PBEsol gives a neutral In-on-Au antisite (site 2 of 3) in Au5In (P2/m) (36-atom cell, Au-rich) a formation energy of 0.21 eV.
HISS predicts that La2CuSi2 (C2/m) has a D(E) averaged from about 0.2 eV below to about 0.2 eV above EF of 0.471 states/eV per atom.
AM05 gives CoCu4Al2 (R-3m) a D(E) averaged from about 0.4 eV below to about 0.4 eV above EF of 0.534 states/eV per atom, a spin polarization around the Fermi energy of -17.36 % and a maximum site-projected spin moment of 0.675 μB.
r²SCAN+rVV10 predicts that the Co(Pd) defect (site 1 of 3) in InPd₄Sr₂As₃ (C222) (1 out of 12) (remark: doubtful: it includes the strain energy of another functional's geometry) has a substitutional energy of 0.63 eV.
SOGGA predicts that V₂Ta₃C₅ (C2/m) has a D(E) averaged from about 0.2 eV below to about 0.2 eV above EF of 0.338 states/eV per atom.
AK13 predicts that Be₄SeO₇ (R3) has a hole effective mass (harmonic mean over directions) of 3.076 m_e.
PBEsol predicts that the Zn(Al) defect in Al₂TaSr₃O₉ (P3̄m1) (1 out of 6) has a substitutional energy of 6.52 eV.
MS-B86bl predicts that the (1 0 0) Np surface (P4/nmm) (11.4 Å thick layer) has a D(E) averaged from about 0.2 eV below to about 0.2 eV above EF of 2.849 states/eV per atom.
HSE06 predicts that the (0 1 0) CrTl₂AgCl₆ surface (C2/m) (10.3 Å thick layer) has a maximum site-projected spin moment of 2.832 μB.
RS-DDH predicts that SnC₂O₄ (C2/c) has a calculated maximum bandgap in the neighbourhood of the Fermi energy of 4.825 eV and a calculated HOMO-LUMO gap of 4.825 eV.
vdW-DF-cx gives the (1 1 0) Pd₄Ti surface (I4/m) (13.1 Å thick layer) (remark: doubtful: it includes the strain energy of another functional's geometry) a surface energy σ of 2.16 J/m2.
DD-RSH-CAM gives the V(Ba)⁰ defect in BaO₆Br₂ (C2/c) (36 atoms per supercell) a calculated maximum bandgap in the neighbourhood of the Fermi energy of 4.583 eV, a calculated HOMO-LUMO gap of 2.138 eV, a net spin magnetic moment per cell of 2 μB and a maximum site-projected spin moment of 0.582 μB.